- c-silicon, substitutional cobalt impurity (Co_{Si}), charge -1, spin 1, about Cs symmetry, nucleus: Si with 1 Co at 2.33 Å and 3 Si at 2.34 to 2.37 Å, 2.33 Å from the atom with the most spin: PBEsol on HSE06 geometries site spin magnetisation (Voronoi-cell integration) 0.038 electrons